DFT results

We ran r2SCAN meta-GGA on Zr4PbC2Se (P-6m2) and found that its density is 7.956 g/cm³, its avg. NN distance r$_{NN}$ is 2.491 Å, its lattice parameter a is 3.445 Å, its c lattice constant is 13.71 Å and its Pb-site bond length averaged over the 12 nearest neighbours is 3.313 Å.

We ran DFT (PBEsol) on lithium azide (#166) and found that its density is 1.873 g/cm³, its avg. NN distance r$_{NN}$ is 1.442 Å, its lattice parameter a is 3.244 Å, its c lattice constant is 14.29 Å and its Li-site bond length averaged over the 6 nearest neighbours is 2.224 Å. In experiments on LiN3 (monoclinic, C2/m), the density is 1.83 g/cm³.

We ran DFT (PBEsol) on ordered MnAl$_{1.5}$Ga$_{1.5}$ (#10) and found that its density is 6.058 g/cm³, its avg. NN distance r$_{NN}$ is 2.626 Å, its lattice parameter a is 4.717 Å, its cell length b is 5.290 Å, its c lattice constant is 4.764 Å and its β angle of the conventional unit cell is 112.7 degrees.

We ran r2SCAN meta-GGA on BeLi$_{2}$Si (#216) and found that its density is 1.809 g/cm³, its avg. NN distance r$_{NN}$ is 2.477 Å, its lattice parameter a is 5.720 Å and its Be-site bond length averaged over the 8 nearest neighbours is 2.477 Å.

When Ru$_{6}$W (#71) is calculated with r2SCAN meta-GGA, the density is 13.31 g/cm³, the avg. NN distance r$_{NN}$ is 2.567 Å, the lattice parameter a is 2.695 Å, the cell length b is 4.188 Å, the c lattice constant is 17.48 Å and the Ru-site bond length averaged over the 8 nearest neighbours is 2.662 Å.

We ran r2SCAN meta-GGA on BaCd$_{2}$Mg$_{5}$ (#71) and found that its density is 3.697 g/cm³, its avg. NN distance r$_{NN}$ is 2.954 Å, its lattice parameter a is 4.581 Å, its cell length b is 8.465 Å, its c lattice constant is 11.20 Å and its Cd-site bond length averaged over the 7 nearest neighbours is 2.939 Å.

When CdHf$_{2}$Mo (#123) is calculated with r2SCAN meta-GGA, the density is 11.88 g/cm³, the avg. NN distance r$_{NN}$ is 2.897 Å, the lattice parameter a is 3.395 Å, the c lattice constant is 6.855 Å and the Hf-site bond length averaged over the 9 nearest neighbours is 2.963 Å.

When Ag$_{2}$F$_{14}$Hf$_{2}$Zn (#12) (under 7.5 GPa pressure) is calculated with r2SCAN meta-GGA, the density is 6.402 g/cm³, the avg. NN distance r$_{NN}$ is 2.000 Å, the shortest center-to-vertex distance in the F coordination polyhedron is 1.971 Å, the distance from F to its farthest first-shell neighbor is 2.079 Å and the volumetric strain is -12.77 %.

We ran DFT (PBEsol) on Cl$_{6}$FeMg (#148) (ferromagnetic (0001) planes stacked antiferromagnetically) and found that its density is 3.033 g/cm³ and its avg. NN distance r$_{NN}$ is 2.264 Å.

We ran r2SCAN meta-GGA on MoZr$_{7}$ (#123) and found that its density is 6.980 g/cm³, its avg. NN distance r$_{NN}$ is 3.002 Å, its lattice parameter a is 4.939 Å, its c lattice constant is 7.163 Å and its mean radius of the first coordination shell around the zirconium site is 3.205 Å.

We ran r2SCAN meta-GGA on SeTe$_{2}$Zn$_{3}$ (#15) and found that its density is 6.499 g/cm³, its avg. NN distance r$_{NN}$ is 2.675 Å, its lattice parameter a is 6.885 Å, its cell length b is 12.25 Å, its c lattice constant is 6.848 Å and its β angle of the conventional unit cell is 110.2 degrees.

We ran DFT (PBEsol) on GdGeRu$_{2}$Si (#107) and found that its density is 9.031 g/cm³, its avg. NN distance r$_{NN}$ is 2.527 Å, its lattice parameter a is 4.175 Å, its c lattice constant is 9.709 Å and its Gd-site bond length averaged over the 18 nearest neighbours is 3.249 Å.

When F$_{6}$GeTe (#148) (under 15 GPa pressure) is calculated with DFT (PBEsol), the density is 5.266 g/cm³, the avg. NN distance r$_{NN}$ is 2.065 Å, the shortest center-to-vertex distance in the F coordination polyhedron is 2.055 Å, the distance from F to its farthest first-shell neighbor is 2.134 Å and the volumetric strain is -37.05 %.

When carbon dioxide (#167) is calculated with r²SCAN+rVV10, the density is 1.810 g/cm³, the avg. NN distance r$_{NN}$ is 1.161 Å and the shortest C nearest-neighbor distance is 1.160 Å. In experiments on CO2 (dry ice, Pa-3), the density is 1560 kg/m³.

We ran r2SCAN meta-GGA on Sc2SbS (Pmmn) and found that its density is 4.617 g/cm³, its avg. NN distance r$_{NN}$ is 2.720 Å, its lattice parameter a is 3.905 Å, its cell length b is 6.530 Å, its c lattice constant is 6.875 Å and its S-site bond length averaged over the 6 nearest neighbours is 2.702 Å.

We ran HSE06 hybrid DFT on CaI$_{3}$In (#160) and found that its density is 3.684 g/cm³, its avg. NN distance r$_{NN}$ is 3.144 Å, its lattice parameter a is 8.663 Å, its c lattice constant is 11.14 Å and its I-site bond length averaged over the 3 nearest neighbours is 3.187 Å.